Relaxed structures from a DFT study of these cases:
- C on O's site with added F near the interface of amorphous SiO2 on amorphous InGaZnO4
- C on O's site near the interface of amorphous SiO2 on amorphous InGaZnO4

They can include metastable forms and reference structures, such as a clean host or a free molecule. Learned potentials proposed many of the starting structures, and made any amorphous part.

A periodic cell (CFGa20In20O149Si35Zn20, charge +3), relaxed in HSE06:
246
Lattice="11 0 0 0 11 0 0 0 26.3236" pbc="T T T"
Si 9.613 10.171 0.021
O 6.863 1.634 0.216
O 4.542 10.474 0.247
O 6.548 4.36 0.256
O 8.008 10.002 0.307
Ga 6.354 10.842 0.428
O 10.108 0.633 0.532
Zn 8.782 2.014 0.484
Zn 0.314 5.934 0.516
O 1.642 7.409 0.578
O 1.81 2.5 0.716
O 4.513 2.671 0.661
O 6.661 7.67 0.839
O 1.894 10.347 0.759
O 10.309 9.061 0.974
O 9.419 6.142 1.11
In 5.632 5.969 1.311
In 8.615 7.937 1.558
In 0.87 0.914 1.662
Zn 2.653 3.964 1.872
Ga 1.029 8.75 1.874
O 9.087 3.236 1.97
O 0.907 4.859 2.136
O 6.067 10.842 2.294
In 4.622 1.556 2.439
O 4.012 5.374 2.456
Ga 10.577 3.775 2.829
O 2.664 8.678 2.849
Zn 4.577 9.549 2.751
O 5.974 2.917 3.078
O 0 7.648 3.091
O 0.617 10.43 3.142
Zn 7.819 2.78 3.341
O 6.571 5.724 3.256
O 3.607 0.109 3.418
O 0.5 2.21 3.399
O 3.287 2.928 3.426
O 8.186 8.806 3.367
Zn 3.482 7.042 3.553
Zn 7.438 10.582 3.626
Ga 5.225 4.449 3.69
Zn 0.731 6.04 3.841
O 8.539 1.073 4.125
O 4.999 8.178 4.12
Ga 2.227 10.139 4.137
Zn 6.77 7.484 4.171
O 10.24 4.731 4.397
Ga 2.073 2.349 4.624
In 10.575 0.632 4.72
In 9.857 8.283 4.693
O 2.333 6.286 4.882
O 7.42 3.55 5.227
O 1.75 0.68 5.347
O 4.7 4.658 5.419
In 8.414 5.247 5.446
O 8.216 7.211 5.458
O 6.494 10.068 5.506
O 2.586 9.123 5.68
O 10.557 9.853 5.751
O 1.785 3.662 5.892
O 0.036 7.075 6.111
Zn 4.775 8.744 6.062
In 8.047 1.847 6.191
O 10.184 2.098 6.197
Zn 10.902 3.917 6.194
Ga 3.021 5.049 6.206
Ga 1.765 7.637 6.451
C 7.321 9.962 6.462
O 8.251 10.803 6.588
O 5.911 1.945 6.8
Ga 5.494 3.739 6.811
O 5.884 7.506 7.149
O 9.515 4.922 7.246
In 2.145 10.567 7.309
O 2.782 6.436 7.399
O 4.327 10.076 7.503
Ga 10.178 6.643 7.703
Zn 10.113 9.806 7.685
Ga 4.844 0.836 7.778
O 3.874 4.065 7.761
O 6.663 4.79 7.763
Ga 7.337 8.439 7.787
O 3.091 1.384 7.947
O 9.164 8.109 8.121
Zn 10.568 1.781 8.155
O 1.489 8.653 8.19
O 0.402 0.099 8.332
O 8.551 2.181 8.308
Ga 2.626 3.025 8.612
Zn 5.509 6.314 8.618
Ga 7.943 3.916 8.743
O 0.764 3.274 8.806
O 0.335 6.161 9.026
F 8.534 10.646 8.992
O 5.725 0.469 9.354
In 2.274 6.964 9.437
Ga 7.442 1.124 9.605
O 6.876 8.694 9.597
In 4.892 9.477 9.606
O 4.312 7.527 9.656
Ga 10.811 4.571 9.792
O 8.95 4.863 9.949
O 6.89 2.968 10.007
Zn 1.067 9.574 10.048
O 3.011 10.249 10.238
O 3.353 2.874 10.375
O 6.088 5.69 10.606
Zn 5.199 3.643 10.713
O 3.265 5.546 10.686
In 8.48 9.292 10.84
O 10.412 10.158 10.823
In 2.98 0.994 11.175
O 8.003 0.599 11.294
Ga 7.863 5.739 11.274
O 1.524 8.004 11.279
O 9.841 2.535 11.398
O 0.536 4.872 11.438
Ga 4.612 6.602 11.43
Zn 2.372 4.165 11.604
O 8.94 7.175 11.633
Ga 10.448 0.784 11.74
O 1.187 1.452 12.047
In 7.842 2.636 12.018
O 5.681 2.378 12.235
O 4.63 8.312 12.265
In 0.179 6.802 12.39
O 7.541 4.593 12.685
O 7.497 9.257 12.702
Zn 10.645 3.735 12.759
O 3.603 1.06 13.139
O 4.509 5.494 13.143
In 2.698 8.634 13.169
Zn 7.91 0.082 13.381
O 9.935 10.95 13.353
Si 5.146 1.463 13.515
O 2.393 3.979 13.531
O 5.93 0.038 13.615
O 2.127 6.644 13.582
Zn 8.514 7.815 13.602
O 10.398 8.304 13.641
Ga 5.769 9.09 13.61
O 10.178 5.432 13.69
O 1.369 10.046 13.875
O 8.229 1.968 14.036
Si 3.083 5.393 14.012
In 1.831 1.858 14.087
In 6.013 4.251 14.139
Si 10.795 9.796 14.139
O 10.844 2.556 14.259
O 6.763 7.78 14.595
O 5.287 2.469 14.737
O 4.15 9.139 14.712
Si 9.427 2.417 15.055
Si 9.777 5.34 15.263
O 9.049 3.921 15.553
O 3.499 5.467 15.558
O 8.74 6.571 15.574
O 6.394 5.357 15.716
O 10.224 9.894 15.653
Si 7.11 6.753 15.826
O 2.463 1.979 15.936
O 0.123 5.462 16.131
O 9.652 1.401 16.272
Si 4.14 9.653 16.276
O 5.442 10.581 16.444
O 2.816 10.474 16.662
Si 9.502 10.854 16.733
O 7.92 10.59 16.84
O 4.556 3.665 17.127
Si 3.693 5.009 17.107
Si 2.621 1.014 17.185
O 6.741 7.398 17.253
O 4.296 8.422 17.287
Si 6.539 0.107 17.499
O 6.41 1.718 17.625
Si 0.653 5.31 17.642
O 2.19 4.816 17.686
O 4.523 6.038 18.048
Si 5.322 7.434 18.044
O 1.304 1.132 18.087
Si 5.059 2.494 18.093
O 3.872 1.399 18.153
O 10.19 10.573 18.151
O 0.561 6.785 18.305
O 10.694 4.288 18.443
Si 0.096 0.617 18.979
O 6.356 10.488 18.99
O 10.123 1.846 19.349
O 5.366 3.156 19.543
O 5.723 7.986 19.526
Si 10.406 3.371 19.736
O 2.531 7.88 19.721
Si 1.041 7.233 19.762
Si 5.739 9.515 20.104
O 0.689 10.922 20.291
O 0.053 8.341 20.397
O 4.184 9.82 20.449
O 9.098 3.895 20.54
O 3.15 4.267 20.503
O 0.706 3.377 20.705
O 1.086 5.947 20.737
Si 4.699 3.933 20.763
Si 3.212 8.649 20.972
O 5.431 5.368 21.083
Si 1.71 4.531 21.165
Si 0.582 9.634 21.221
O 6.498 9.648 21.535
O 3.986 7.559 21.897
O 2.033 9.299 21.859
O 4.822 3.038 22.102
Si 8.714 3.999 22.088
Si 4.981 6.365 22.256
O 8.405 5.564 22.405
O 10.59 9.96 22.413
O 7.433 3.11 22.502
O 1.877 4.565 22.774
O 5.96 0.887 22.892
O 6.294 7.094 22.928
Si 6.641 10.439 22.945
Si 6.027 2.484 23.005
O 10.012 3.613 22.971
O 8.78 8.13 23.052
Si 7.898 6.807 23.226
O 8.221 10.703 23.171
Si 9.379 9.614 23.351
O 4.314 5.487 23.461
Si 2.841 5.016 23.963
O 6.096 9.691 24.294
O 5.749 2.918 24.543
Si 10.437 3.527 24.516
O 0.63 2.449 24.706
O 2.243 6.347 24.688
O 7.728 6.546 24.832
O 9.96 9.756 24.85
O 2.904 3.733 24.981
O 2.748 0.893 25.146
O 2.888 9.026 25.127
In 6.004 7.895 25.169
O 9.021 3.114 25.27
O 10.689 4.956 25.252
Si 2.092 2.378 25.419
Si 2.761 7.496 25.706
Si 3.04 10.465 25.918
In 8.531 5.014 26.017
Si 5.859 2.909 26.141
O 4.308 7.062 26.114

A periodic cell (CFGa20In20O149Si35Zn20, charge +4, net moment 1 μB), relaxed in HSE06:
246
Lattice="11 0 0 0 11 0 0 0 26.3236" pbc="T T T"
Si 9.623 10.172 -0.001
O 6.848 1.637 0.178
O 6.569 4.37 0.269
O 8.018 9.996 0.284
O 4.513 10.471 0.303
Ga 6.352 10.834 0.362
O 10.101 0.635 0.53
Zn 8.768 2.014 0.481
Zn 0.326 5.93 0.517
O 1.651 7.404 0.592
O 1.809 2.494 0.725
O 4.521 2.71 0.683
O 6.671 7.676 0.85
O 1.867 10.343 0.761
O 10.316 9.061 0.959
O 9.431 6.137 1.127
In 5.655 5.973 1.325
In 8.627 7.942 1.551
In 0.854 0.918 1.664
Zn 2.684 3.953 1.859
Ga 1.03 8.754 1.862
O 9.107 3.215 1.987
O 0.928 4.856 2.146
O 6.101 10.857 2.251
In 4.652 1.555 2.431
O 4.032 5.38 2.464
Zn 4.581 9.563 2.655
Ga 10.593 3.777 2.834
O 2.663 8.685 2.837
O 5.994 2.91 3.111
O 0.008 7.66 3.105
O 0.62 10.442 3.158
O 6.598 5.722 3.287
O 3.631 0.109 3.405
O 0.519 2.217 3.418
Zn 7.835 2.784 3.353
O 3.314 2.936 3.434
O 8.204 8.795 3.378
Zn 3.498 7.055 3.536
Zn 7.459 10.586 3.577
Ga 5.233 4.448 3.692
Zn 0.754 6.046 3.815
O 8.555 1.068 4.142
O 5.014 8.21 4.059
Ga 2.252 10.14 4.115
Zn 6.774 7.492 4.175
O 10.251 4.739 4.411
Ga 2.096 2.353 4.622
In 10.599 0.637 4.729
In 9.867 8.293 4.703
O 2.346 6.3 4.881
O 7.431 3.567 5.267
O 1.782 0.681 5.357
O 4.713 4.67 5.421
In 8.43 5.268 5.443
O 8.21 7.241 5.524
O 6.51 10.116 5.48
O 2.598 9.123 5.669
O 10.561 9.862 5.777
O 1.802 3.652 5.912
Zn 4.758 8.791 5.985
O 0.034 7.076 6.135
In 8.058 1.833 6.176
O 10.209 2.087 6.223
Zn 10.906 3.909 6.192
Ga 3.034 5.043 6.196
Ga 1.779 7.625 6.419
C 7.334 9.95 6.426
O 8.245 10.798 6.639
O 5.922 1.962 6.814
Ga 5.538 3.762 6.796
O 5.823 7.488 7.047
O 9.516 4.929 7.284
In 2.141 10.581 7.287
O 2.731 6.398 7.405
O 4.341 10.109 7.464
Ga 7.347 8.341 7.627
Ga 10.207 6.648 7.736
Zn 10.079 9.833 7.69
Ga 4.85 0.862 7.782
O 3.911 4.074 7.766
O 6.681 4.825 7.778
O 3.089 1.381 8.02
Zn 10.572 1.787 8.198
O 9.164 8.104 8.162
O 1.521 8.652 8.171
O 8.544 2.189 8.275
O 0.404 0.088 8.377
Ga 2.639 3.058 8.6
Zn 5.497 6.323 8.565
Ga 7.995 3.942 8.707
O 0.78 3.295 8.838
O 0.309 6.204 9.13
F 8.51 10.658 9.059
O 5.741 0.479 9.363
In 2.289 6.982 9.417
O 6.855 8.597 9.455
In 4.914 9.463 9.515
Ga 7.451 1.18 9.578
O 4.331 7.514 9.629
Ga 10.846 4.577 9.852
O 6.937 3.002 10.014
O 8.98 4.779 10.02
Zn 1.094 9.563 9.979
O 3.046 10.209 10.21
O 3.37 2.906 10.382
O 6.085 5.667 10.626
Zn 5.238 3.637 10.7
O 3.236 5.593 10.697
In 8.475 9.068 10.675
O 10.377 9.926 10.791
In 3.033 0.992 11.074
O 9.723 2.124 11.052
O 8.038 0.71 11.306
Ga 7.854 5.688 11.28
O 1.546 8.035 11.302
Ga 4.62 6.609 11.412
O 0.512 4.775 11.534
Zn 2.424 4.178 11.603
O 8.953 7.114 11.613
Ga 10.48 0.541 11.67
O 1.187 1.2 11.977
In 7.897 2.719 12.05
O 5.703 2.368 12.215
In 0.166 6.814 12.329
O 4.637 8.306 12.255
O 7.476 9.253 12.543
O 7.537 4.616 12.742
O 3.62 0.991 13.064
In 2.706 8.655 13.131
O 4.493 5.515 13.151
Zn 7.91 0.059 13.315
O 9.917 10.878 13.334
Zn 0.349 4.006 13.387
Si 5.146 1.448 13.478
O 2.328 4.097 13.547
Zn 8.489 7.848 13.534
O 5.956 0.029 13.599
O 2.104 6.717 13.605
O 10.384 8.265 13.645
Ga 5.767 9.104 13.573
O 10.23 5.52 13.769
O 8.246 1.947 13.987
Si 3.076 5.481 14.03
O 1.314 10.052 13.975
In 1.715 1.232 14.075
O 10.872 2.39 14.193
In 5.962 4.247 14.171
Si 10.717 9.738 14.186
O 6.819 7.861 14.585
O 5.269 2.442 14.712
O 4.134 9.175 14.686
Si 9.447 2.381 15.005
Si 9.762 5.374 15.321
O 9.106 3.897 15.49
O 3.481 5.553 15.575
O 8.723 6.576 15.649
O 6.359 5.431 15.678
O 10.113 9.848 15.67
O 2.404 1.904 15.797
Si 7.099 6.809 15.831
O 9.621 1.371 16.235
O 0.115 5.445 16.179
Si 4.117 9.658 16.27
O 5.414 10.585 16.467
O 2.784 10.478 16.639
Si 9.448 10.848 16.764
O 7.877 10.598 16.923
Si 2.585 1.035 17.127
O 4.558 3.708 17.062
Si 3.688 5.05 17.111
O 6.702 7.454 17.246
O 4.246 8.417 17.268
Si 6.486 0.132 17.541
O 6.373 1.746 17.619
O 2.197 4.807 17.695
Si 0.658 5.294 17.689
O 1.267 1.175 18.024
O 3.824 1.46 18.081
Si 5.026 2.541 18.058
O 4.521 6.056 18.072
Si 5.291 7.47 18.056
O 10.198 10.573 18.146
O 0.558 6.768 18.343
O 10.705 4.258 18.473
Si 0.113 0.618 18.968
O 6.273 10.553 19.043
O 10.13 1.823 19.383
O 5.306 3.21 19.507
O 5.687 8.038 19.531
Si 10.407 3.35 19.772
Si 1.011 7.224 19.809
O 2.508 7.858 19.782
Si 5.681 9.553 20.149
O 0.762 10.896 20.238
O 0.02 8.346 20.412
O 3.126 4.318 20.525
O 4.123 9.833 20.496
O 9.092 3.883 20.555
O 0.706 3.36 20.74
Si 4.676 3.971 20.759
O 1.025 5.94 20.786
Si 3.172 8.649 21.029
O 5.419 5.398 21.092
Si 1.685 4.535 21.202
Si 0.559 9.649 21.214
O 6.436 9.674 21.587
O 1.979 9.284 21.909
O 3.977 7.58 21.951
O 4.819 3.051 22.078
Si 8.706 4.011 22.101
Si 4.973 6.377 22.282
O 10.521 10.049 22.345
O 8.399 5.581 22.402
O 7.423 3.127 22.519
O 1.866 4.557 22.808
O 5.927 0.917 22.945
Si 6.008 2.516 23.014
O 10.006 3.629 22.982
O 6.289 7.108 22.96
O 8.775 8.159 23.035
Si 6.605 10.47 22.995
Si 7.907 6.829 23.226
O 8.185 10.723 23.213
Si 9.365 9.649 23.336
O 4.314 5.481 23.475
Si 2.842 5.011 23.985
O 6.08 9.738 24.374
O 5.72 2.977 24.543
Si 10.44 3.529 24.523
O 0.629 2.445 24.712
O 2.248 6.344 24.707
O 7.759 6.575 24.837
O 9.986 9.775 24.824
O 2.903 3.73 25.003
O 2.89 9.024 25.14
O 2.75 0.89 25.159
In 6.011 7.891 25.174
O 9.024 3.122 25.28
O 10.7 4.957 25.259
Si 2.088 2.374 25.427
Si 2.77 7.493 25.719
Si 3.025 10.461 25.932
In 8.546 5.029 26.012
Si 5.858 2.934 26.138
O 4.318 7.066 26.128

A periodic cell (Ga20In20O150Si35Zn20), relaxed in r2SCAN:
245
Lattice="11 0 0 0 11 0 0 0 26.3236" pbc="T T T"
O 7.615 9.759 0.076
Si 9.252 9.789 0.106
Zn 8.798 1.882 0.157
O 6.384 4.336 0.26
O 9.837 0.293 0.401
O 4.476 10.496 0.436
Ga 6.305 10.944 0.493
O 1.061 7.585 0.567
Zn 0.435 5.7 0.677
O 1.647 2.545 0.793
O 4.544 2.519 0.85
O 3.627 7.556 0.86
O 7.445 6.806 0.991
O 1.819 10.574 0.955
In 5.43 6.428 1.093
O 9.827 8.86 1.313
O 9.647 5.303 1.589
In 0.437 0.995 1.694
Zn 2.843 3.814 1.92
O 9.437 2.468 1.973
Ga 0.615 8.706 2.111
Zn 4.1 9.209 2.112
O 6.574 0.297 2.314
O 1.133 4.814 2.35
O 4.337 5.191 2.443
In 8.842 7.173 2.373
In 4.786 1.469 2.743
Ga 10.463 3.867 2.717
Zn 7.874 1.96 2.972
O 5.167 7.802 3.042
O 2.276 8.544 2.983
O 0.447 10.409 3.239
Zn 3.421 6.894 3.307
O 3.824 10.74 3.328
O 10.708 7.5 3.399
O 0.451 2.208 3.527
O 3.366 2.774 3.504
O 6.261 2.825 3.471
Ga 5.581 4.502 3.689
Zn 7.357 10.231 3.723
O 7.054 5.673 3.92
O 8.062 8.46 3.875
Zn 0.696 5.908 4.092
Ga 2.242 10.14 4.06
O 10.169 4.611 4.443
O 8.477 0.767 4.451
Zn 6.393 7.464 4.533
Ga 2.001 2.38 4.588
In 10.585 0.664 4.888
O 2.435 6.309 4.858
In 9.794 8.347 5.169
O 5.983 10.309 5.219
O 1.858 0.663 5.341
O 4.83 4.639 5.383
In 8.406 5.138 5.434
O 2.683 9.131 5.654
O 1.692 3.743 5.775
Ga 3.092 4.956 6.065
Zn 4.617 9.141 6.094
O 10.663 9.947 6.108
O 0.18 6.997 6.236
O 8.524 7.042 6.349
In 7.925 1.518 6.388
Ga 1.921 7.596 6.436
O 6.776 10.532 6.421
O 10.094 1.999 6.501
O 7.495 3.559 6.458
Zn 10.909 3.771 6.514
O 5.853 7.692 6.51
O 7.902 9.647 6.456
O 5.728 1.846 6.934
Ga 5.566 3.715 6.858
In 2.014 10.563 7.258
O 9.507 4.864 7.426
O 3.022 6.377 7.353
O 3.782 3.883 7.548
Ga 7.464 8.146 7.55
O 4.176 10.093 7.734
Ga 10.162 6.659 7.801
Zn 4.992 6.541 7.927
Ga 4.72 0.829 8.005
O 6.237 5.072 8.033
Zn 9.884 10.074 7.958
O 1.616 8.588 8.155
O 8.536 0.667 8.275
Ga 7.891 4.292 8.42
O 2.958 1.275 8.455
Zn 10.453 1.734 8.53
O 9.286 8.213 8.493
O 0.498 0.099 8.564
Ga 2.582 3.094 8.615
O 0.763 3.359 8.623
O 0.297 6.06 9.145
O 6.867 8.808 9.233
In 2.217 6.931 9.405
O 4.361 7.462 9.497
Ga 7.315 1.029 9.605
O 7.098 2.911 9.55
O 5.537 0.49 9.669
In 4.888 9.408 9.81
Ga 10.732 4.37 9.909
Zn 1.035 9.592 9.922
O 8.857 4.873 9.954
O 3.475 3.074 10.331
Zn 5.42 3.67 10.435
O 10 2.472 10.507
O 10.24 10.077 10.546
In 8.525 8.917 10.556
O 3.013 10.04 10.732
In 2.995 1.071 10.809
O 6.125 5.546 10.806
O 3.161 5.72 10.793
O 1.401 8.061 11.141
O 8.193 0.747 11.201
Ga 7.888 5.729 11.295
Ga 4.69 6.579 11.315
Ga 10.394 0.741 11.374
O 0.533 4.774 11.529
Zn 2.478 4.186 11.6
In 8.175 2.811 11.734
O 9.009 7.123 11.657
O 1.159 1.305 11.795
O 5.915 2.523 12.039
O 4.819 8.37 11.99
In 0.217 6.823 12.292
O 7.536 9.277 12.449
O 7.829 4.594 12.741
In 2.76 8.877 12.695
O 3.672 1.239 12.825
Zn 7.953 0.14 13.101
O 9.985 10.997 13.121
Si 5.229 1.572 13.238
O 4.586 5.675 13.164
O 5.978 0.115 13.346
Zn 0.446 4.075 13.366
Ga 5.837 9.168 13.403
O 2.22 6.933 13.47
Zn 8.555 7.941 13.515
O 2.403 4.268 13.554
O 10.436 8.375 13.552
O 8.321 2.018 13.808
O 10.401 5.613 13.828
O 1.383 10.161 13.807
In 1.776 1.314 13.866
In 6.094 4.278 13.932
Si 3.142 5.685 13.975
Si 10.78 9.879 14.001
O 10.92 2.462 14.109
O 4.19 9.236 14.444
O 5.325 2.502 14.534
O 6.837 7.931 14.515
Si 9.472 2.451 14.873
Si 9.797 5.425 15.31
O 9.123 3.953 15.412
O 6.372 5.442 15.531
O 10.19 10.015 15.511
O 3.413 5.757 15.565
O 8.737 6.63 15.56
O 2.281 1.903 15.715
Si 7.103 6.824 15.71
Si 4.184 9.693 16.026
O 9.635 1.49 16.16
O 5.447 10.679 16.228
O 0.049 5.496 16.308
O 2.838 10.467 16.446
Si 9.48 10.95 16.629
O 7.898 10.694 16.759
Si 2.587 0.993 16.988
O 4.508 3.791 16.952
Si 3.66 5.152 17.046
O 4.355 8.47 17.058
O 6.755 7.424 17.164
Si 6.485 0.225 17.338
O 6.363 1.843 17.472
O 2.198 4.881 17.711
Si 0.655 5.364 17.784
O 3.843 1.475 17.902
Si 4.993 2.607 17.925
Si 5.33 7.523 17.935
O 1.373 0.977 18.037
O 4.516 6.133 18.021
O 10.163 10.613 18.048
O 0.571 6.846 18.434
O 10.748 4.349 18.649
O 6.224 10.614 18.817
Si 0.126 0.565 18.933
O 10.256 1.861 19.289
O 5.208 3.243 19.408
O 5.719 8.11 19.401
O 2.541 7.931 19.811
Si 10.443 3.334 19.869
Si 1.052 7.278 19.901
Si 5.767 9.631 20.006
O 0.601 10.894 20.31
O 4.233 9.879 20.487
O 9.052 3.638 20.632
O 3.064 4.272 20.587
O 0.066 8.365 20.574
Si 4.638 3.966 20.723
O 0.673 3.396 20.928
O 1.068 5.981 20.856
O 5.354 5.401 21.039
Si 3.268 8.712 21.042
Si 1.681 4.579 21.347
O 6.682 9.832 21.321
Si 0.599 9.684 21.363
O 4.027 7.602 21.942
O 2.101 9.412 21.911
O 4.845 3.037 22.019
Si 8.704 4.067 22.142
O 8.471 5.661 22.056
Si 5.012 6.377 22.281
O 10.705 9.994 22.647
O 7.384 3.344 22.732
O 6.15 0.997 22.767
O 6.389 7.05 22.812
O 8.813 8.149 22.774
Si 6.714 10.493 22.83
O 1.89 4.729 22.947
Si 5.993 2.559 23.043
O 9.995 3.813 23.074
Si 8.001 6.793 23.069
O 8.282 10.66 23.262
Si 9.395 9.509 23.426
O 4.339 5.505 23.495
O 5.93 9.682 23.957
Si 2.887 5.131 24.153
O 5.48 2.871 24.549
Si 10.499 3.741 24.606
O 8.049 6.47 24.632
O 0.601 2.529 24.718
O 2.511 6.466 25.008
O 9.769 9.275 24.986
O 2.891 3.817 25.145
In 6.064 7.977 25.1
O 2.743 1.003 25.233
O 0.009 5.106 25.256
O 2.692 9.17 25.322
O 9.11 3.391 25.425
Si 2.019 2.46 25.525
Si 2.47 7.713 26.054
Si 2.925 10.613 26.091
Si 5.752 2.899 26.155
In 8.302 5.186 26.23
O 6.858 1.646 26.312
